YbPt5 [Cm], +2% biaxial strain in the (001) plane, other dimensions held
functional: PBEsol
remark: doubtful
E_strain: 18.28 meV per atom